We ran r2SCAN+rVV10 on the reaction O-H* + MoF6 → O-MoF5* + HF at a full inhibitor layer of (dimethylamino)trimethylsilane (bound by SiMe3(NMe2) + H* → SiC3H9* + C2H7N; 2.8 per nm²), less one molecule per cell, on amorphous SiO2 with 4.1 OH per nm² (1.45 nm² cell) (remark: one patch of a glass that a learned potential made; the slab has a lower form) and found that its reacting H-F distance at the transition state is 1.12 Å, its reacting Mo-O distance at the transition state is 2.06 Å, its reacting O-H distance at the transition state is 1.26 Å and its reacting Mo-F distance at the transition state is 2.17 Å.
When a Zn atom (bonded to 4 O; 3.18 Å from the defect) at an O vacancy (charge 0; the missing O was bonded to 1 In, 1 Ga and 2 Zn; nearest metals Ga at 1.8 Å, In at 2.3 Å, Zn at 2.5 Å, Zn at 2.5 Å and Zn at 3.2 Å) in non-crystalline InGaZnO$_4$ is calculated with HSE06 on r2SCAN geometries (remark: such values missed their lab check; a learned potential made the glass), the quadrupole coupling C_Q of ⁶⁷Zn is 15.8 MHz.